Calculated properties

| Formula | Case | Functional | Remark | Result |
|---|---|---|---|---|
| pair of neutral Cd and Hf atoms in vacuum | lowest electronic state found, relative to the separate atoms | scalar-relativistic ωB97M-V | not checked against measurements; lacks spin-orbit coupling, which matters here | two-body interaction energy at 1.8 Å separation 10.74 eV; two-body interaction energy at 2 Å separation 5.059 eV; two-body interaction energy at 2.2 Å separation 2.223 eV; two-body interaction energy at 2.4 Å separation 0.827 eV; two-body interaction energy at 2.6 Å separation 0.175 eV; two-body interaction energy at 2.8 Å separation -0.098 eV |
| pair of neutral Rb and Mo atoms in vacuum | lowest electronic state found, relative to the separate atoms | scalar-relativistic LDA | not checked against measurements | two-body interaction energy at 0.8 Å separation 476.1 eV; two-body interaction energy at 0.9 Å separation 304.2 eV; two-body interaction energy at 1 Å separation 195.3 eV; two-body interaction energy at 1.1 Å separation 126.7 eV; two-body interaction energy at 1.2 Å separation 82.85 eV; two-body interaction energy at 1.3 Å separation 54.57 eV |
| single gas-phase pair of neutral P atoms | lowest electronic state found, relative to the separate atoms | scalar-relativistic MP2 | not checked against measurements | two-body interaction energy at 0.125 Å separation 11337.8 eV; two-body interaction energy at 0.15 Å separation 8304.2 eV; two-body interaction energy at 0.2 Å separation 4821.0 eV; two-body interaction energy at 0.25 Å separation 3030.0 eV; two-body interaction energy at 0.3 Å separation 2042.3 eV; two-body interaction energy at 0.35 Å separation 1466.0 eV |
| pair of neutral Kr and Te atoms in vacuum | lowest electronic state found, relative to the separate atoms | scalar-relativistic CCSD(T) | not checked against measurements | two-body interaction energy at 0.4 Å separation 5238.8 eV; two-body interaction energy at 0.45 Å separation 3709.4 eV; two-body interaction energy at 0.5 Å separation 2717.0 eV; two-body interaction energy at 0.6 Å separation 1570.6 eV; two-body interaction energy at 0.7 Å separation 952.4 eV; two-body interaction energy at 0.8 Å separation 580.6 eV |
| an isolated pair of neutral Sr and W atoms | lowest electronic state found, relative to the separate atoms | scalar-relativistic CCSD(T) | not checked against measurements; lacks spin-orbit coupling, which matters here | two-body interaction energy at 1.1 Å separation 145.0 eV; two-body interaction energy at 1.2 Å separation 93.81 eV; two-body interaction energy at 1.3 Å separation 61.54 eV; two-body interaction energy at 1.4 Å separation 40.42 eV; two-body interaction energy at 1.5 Å separation 26.14 eV; two-body interaction energy at 1.6 Å separation 16.77 eV |
| pair of neutral N and W atoms in vacuum | lowest electronic state found, relative to the separate atoms | scalar-relativistic Hartree-Fock | not checked against measurements; lacks spin-orbit coupling, which matters here | two-body interaction energy at 0.8 Å separation 138.4 eV; two-body interaction energy at 0.9 Å separation 78.44 eV; two-body interaction energy at 1 Å separation 44.21 eV; two-body interaction energy at 1.1 Å separation 24.33 eV; two-body interaction energy at 1.2 Å separation 12.62 eV; two-body interaction energy at 1.3 Å separation 5.747 eV |
| pair of neutral O and Nb atoms in vacuum | lowest electronic state found, relative to the separate atoms | scalar-relativistic MP2 | not checked against measurements | two-body interaction energy at 0.3 Å separation 2623.0 eV; two-body interaction energy at 0.35 Å separation 1781.2 eV; two-body interaction energy at 0.4 Å separation 1253.0 eV; two-body interaction energy at 0.45 Å separation 909.8 eV; two-body interaction energy at 0.5 Å separation 676.7 eV; two-body interaction energy at 0.6 Å separation 384.9 eV |
| pair of neutral V and As atoms in vacuum | lowest electronic state found, relative to the separate atoms | scalar-relativistic MP2 | not checked against measurements | two-body interaction energy at 2 Å separation -1.105 eV |
| pair of neutral Na and Hf atoms in vacuum | lowest electronic state found, relative to the separate atoms | scalar-relativistic CCSD(T) | not checked against measurements; lacks spin-orbit coupling, which matters here; less sure, as one determinant describes the pair poorly | two-body interaction energy at 2.4 Å separation 0.765 eV; two-body interaction energy at 2.6 Å separation 0.205 eV |
| pair of neutral Ga and Ru atoms in vacuum | lowest electronic state found, relative to the separate atoms | scalar-relativistic ωB97M-V | not checked against measurements | two-body interaction energy at 2.2 Å separation -1.919 eV |
| pair of neutral C and Bi atoms in vacuum | lowest electronic state found, relative to the separate atoms | scalar-relativistic MP2 | not checked against measurements | two-body interaction energy at 0.7 Å separation 278.1 eV |
| pair of neutral Mg and Te atoms in vacuum | lowest electronic state found, relative to the separate atoms | scalar-relativistic LDA | not checked against measurements; the basis may hold a barely bound electron too tightly | two-body interaction energy at 0.4 Å separation 2221.6 eV |